Simulation summary

| crystal | symmetry | system | theory | remark | result | experiment |
|---|---|---|---|---|---|---|
| Ba2AgIn2O6 | C2/m | - | WC | - | mean density of states in a window of roughly ±0.4 eV centred on E_F 0.211 states/eV per atom | - |
| strontium pyroniobate | Cmc2_1 | -3% strain applied along the [100] axis | r²SCAN | - | theoretical band gap 3.37 eV | unstrained Sr2Nb2O7 (layered perovskite, Cmc21): band gap = 3.9 eV |
| Pd4Ag3Sn2 | C2/m | at the lattice parameters of Pd4Cu3Sn2 | HSE | doubtful | mean density of states in a window of roughly ±0.2 eV centred on E_F 0.201 states/eV per atom | - |
| CdVF6 | Fm-3m | no spin | LDA+U | doubtful: it includes the strain energy of another functional's geometry | energy relative to the ferromagnetically initialized configuration 509.1 meV per V atom | - |